compound; space group; system; functional; remark; result
Sc6O; P-31m; at 1.5 GPa; MACE-MPA-0 (machine-learned potential); without LO-TO splitting; ω_max(Γ) 389 cm-1
Pb2SBr2; R-3m; -; DFT (LDA); -; bulk elastic modulus 32 GPa
ScBiO3; Cc; biaxial ε∥ = +1.5%, (100) plane; DFT-HSE06; -; calculated bandgap energy 3.8 eV
LaSbO4; I41/a; -; MACE-MPA-0 (machine-learned potential); -; "c44 33.18 GPa; polycrystalline Poisson's ratio ν (Hill average) 0.396; vL (polycrystal) 4.964 km s⁻¹; vt (polycrystal) 2.057 km s⁻¹; θD from the mean sound velocity 282.9 K"